BaSr3Mg2As4 (Cm)
functional: DFT (r2SCAN)
Γ-point frequency of the computational cell's topmost phonon branch: 275.0 cm⁻¹

Ti3NbMoAl (I4/mmm)
functional: PET-MAD-S 1.6 (machine-learned potential)
remark: without LO-TO splitting
highest optical phonon frequency at Γ: 312 cm⁻¹